formula & symmetry & method & result \\
\hline
F6 Mn1 Sn1 Zn1 & P-31c & r2SCAN+U & mean Bader charge (Zn) 1.51 e; mean Bader charge (Mn) 1.65 e; mean Bader charge (Sn) 1.71 e; mean Bader charge (F) -0.81 e \\
Cl5 Cu1 K3 & I422 & r2SCAN+U+rVV10 & magnetisation 0.048 T \\
Ba1 Pb1 & Cmcm & r2SCAN & bulk modulus 27 GPa \\
Ag1 Fe2 S3 & P2$_1$/c & r2SCAN & gap slope with pressure -15.6 meV/GPa; calculated gap slope with log volume 0.77 eV; calculated least direct gap slope with log volume 0.77 eV; log moment slope with log volume 0.35; hydrostatic bulk modulus 49.3 GPa \\
Ca1 Np2 Rb3 S6 & C2/m & HSE06 & calculated band gap 0.62 eV \\
AgNiF5 & C2/c & r2SCAN+U & shear modulus 20.5 GPa; Young's modulus 53.0 GPa; Poisson ratio 0.29; density 4.71 g/cm³; hydrostatic bulk modulus 42.4 GPa; universal anisotropy index 12 \\
Hg4SiS6 & Cc & r2SCAN shifted to the HSE06 gap & refractive index at long wavelengths 2.69; electronic permittivity 7.25; refractive index at 589 nm 2.88; birefringence at long wavelengths 0.055; birefringence at 589 nm 0.099; onset of direct absorption at 1 per μm 1.36 eV \\
Ba3 Rh2 Sn4 & C2/m & r2SCAN & mean Bader charge (Ba) 1.20 e; mean Bader charge (Rh) -0.91 e; mean Bader charge (Sn) -0.45 e \\
Na6PoO5 & I4mm & r2SCAN shifted to the HSE06 gap & refractive index at long wavelengths 1.90; electronic permittivity 3.62; refractive index at 589 nm 2.00; birefringence at long wavelengths 0.000; birefringence at 589 nm 0.035; Abbe number 11 \\
B2 K3 O6 Y1 & Pnnm & HSE06 & calculated least direct gap 4.87 eV; calculated band gap with spin-orbit coupling 4.87 eV \\
RaSr2CoO5 & I4/mcm & r2SCAN+U & formation energy -2.41 eV per atom \\
C$_6$H$_7$NO$_3$S & Pca2$_1$ & r2SCAN & r2SCAN gap without the coupling 4.62 eV \\